Computed values

At the DFT-PBEsol level, FePd2Ga (space group P4/mmm) shows a Young's modulus (Hill average) of 154.5 GPa, an elastic constant C11 of 224.1 GPa, an elastic constant C12 of 155.1 GPa, an elastic constant C13 of 155.9 GPa, an elastic constant C33 of 237.9 GPa and an elastic constant C44 of 66.96 GPa. At the DFT-PBEsol level, YbZn₂P₂ (space group P3̄m1) (remark: 4f levels left out) shows a Young's modulus (Hill average) of 118.5 GPa, an elastic constant C12 of 51.66 GPa, an elastic constant C13 of 44.44 GPa, an elastic constant C33 of 132.1 GPa and an elastic constant C44 of 43.55 GPa. At the DFT-r2SCAN level, InSbSe₂ (space group P4/mmm) (remark: doubtful: the cell is unstable against strain in DFT) shows a Young's modulus (Hill average) of 56.43 GPa, a Poisson's ratio (Hill average) of 0.343, a longitudinal speed of sound in a polycrystal of 3.728 km/s, a transverse speed of sound in a polycrystal of 1.824 km/s and an elastic Debye temperature of 206.1 K. At the DFT-PBEsol level, NbMnIn (space group P6₃/mmc) shows a Young's modulus (Hill average) of 133.3 GPa, an elastic constant C11 of 212.2 GPa, an elastic constant C12 of 133.3 GPa, an elastic constant C13 of 56.57 GPa, an elastic constant C33 of 232.7 GPa and an elastic constant C44 of 44.90 GPa.